First-principles data

Task: estimate the MACE-MPA-0 (machine-learned potential) result for monoclinic LuAP (LuAlO3) (No. 11) (remark: without LO-TO splitting).
Answer: highest phonon wavenumber at q = 0 (without LO–TO splitting) 754 cm⁻¹

Q: What does r2SCAN meta-GGA give for orthorhombic CsI3Zn (No. 36) (under 6 GPa) (remark: without LO-TO splitting)?
A: The highest phonon wavenumber at q = 0 (without LO–TO splitting) is 222 cm⁻¹.

Q: What does PET-OMat-S (machine-learned potential) give for ZrMo2SiC4 (P3m1) (-0.5% biaxial strain in the (10-10) plane) (remark: without LO-TO splitting)?
A: The highest phonon wavenumber at q = 0 (without LO–TO splitting) is 742 cm⁻¹.

Q: What does PET-OMAD-S (machine-learned potential) give for monoclinic O2RbSb (No. 15) (remark: without LO-TO splitting)?
A: The highest phonon wavenumber at q = 0 (without LO–TO splitting) is 584 cm⁻¹.